First-principles data

Formula	Space group	System	Method	Remark	Result
MgZn₂O₃	P3m1	substitutional nickel impurity at the zinc site (site 1 of 2), 25% Ni doping	PW91	-	total magnetic moment per cell 2 Bohr magnetons; highest spin moment of any atom 1.539 Bohr magnetons
GeSi₃O₈	Cmmm	substitutional silver impurity at the silicon site (site 2 of 2), substituted fraction x = 1/6	PBE	doubtful	total magnetic moment per cell 0.499 Bohr magnetons; highest spin moment of any atom 0.175 Bohr magnetons
alpha-quartz GeO₂	-	substitutional nitrogen impurity at the oxygen site, 16.7% N doping	PBE	-	total magnetic moment per cell 1 Bohr magnetons; highest spin moment of any atom 0.966 Bohr magnetons
rock salt RbH	-	neutral hydrogen monovacancy, supercell of 32 atoms	PBE+D3(BJ)	-	total magnetic moment per cell 1 Bohr magnetons; highest spin moment of any atom 0.120 Bohr magnetons
2H-CuAlO₂	P6₃/mmc	neutral copper antisite on the aluminum site, supercell of 32 atoms	AM05	doubtful: the moment doesn't fit the electron count, so bands are partly filled on this k-mesh	total magnetic moment per cell 1.519 Bohr magnetons; highest spin moment of any atom 0.679 Bohr magnetons
HfSi3O8	P2	neutral Si vacancy (site 3 of 3), 24-atom cell	r²SCAN	-	total magnetic moment per cell 4 Bohr magnetons; highest spin moment of any atom 0.466 Bohr magnetons
ZnSiN₂	P3m1	substitutional antimony impurity at the silicon site, biaxially strained by +1.2% in the ordered crystal's own (0001) plane, 1 out of 9	LDA	-	total magnetic moment per cell 0.909 Bohr magnetons; highest spin moment of any atom 0.193 Bohr magnetons
Ga₃AlO₆	R3	substitutional zinc impurity at the gallium site (site 1 of 3), substituted fraction x = 1/12	AM05	-	total magnetic moment per cell 1 Bohr magnetons; highest spin moment of any atom 0.098 Bohr magnetons
MnSe	R3̄m	neutral manganese antisite on the selenium site, supercell of 28 atoms	LDA	-	total magnetic moment per cell 3 Bohr magnetons; highest spin moment of any atom 4.166 Bohr magnetons
Mg₂SnSiO₆	R3	substitutional aluminum impurity at the silicon site, substituted fraction x = 1/4	PBE	-	total magnetic moment per cell 0.927 Bohr magnetons; highest spin moment of any atom 0.052 Bohr magnetons
In₃GaSe₂S₂	P3m1	substitutional cadmium impurity at the indium site (site 1 of 3), doped at 1 in 12, biaxially strained by -3% in the (0001) plane	PBE+D4	doubtful	total magnetic moment per cell 0.000 Bohr magnetons; highest spin moment of any atom 0.000 Bohr magnetons
TiO2	Imma	N substituting for O (site 1 of 2), under +3% of biaxial strain in the (100) plane, 12.5% N	r²SCAN	-	total magnetic moment per cell 1 Bohr magnetons; highest spin moment of any atom 0.550 Bohr magnetons
Hf3ZrS5Se3	Cm	neutral Se vacancy (site 1 of 3), 24-atom cell	r2SCAN+D3(BJ)-ATM	doubtful: the moment doesn't fit the electron count, so bands are partly filled on this k-mesh	total magnetic moment per cell 1.447 Bohr magnetons; highest spin moment of any atom 0.135 Bohr magnetons
SnSi₄C₅	P3m1	neutral carbon monovacancy (site 4 of 5), supercell of 30 atoms	PW91	doubtful	total magnetic moment per cell 0.126 Bohr magnetons; highest spin moment of any atom 0.034 Bohr magnetons
ScGa₂AlN₄	P3m1	substitutional zirconium impurity at the scandium site, substituted fraction x = 1/4	PBE	doubtful	total magnetic moment per cell 0.125 Bohr magnetons; highest spin moment of any atom 0.011 Bohr magnetons
B2 KCl	-	substitutional oxygen impurity at the chlorine site, substituted fraction x = 1/16	LDA	-	total magnetic moment per cell 1 Bohr magnetons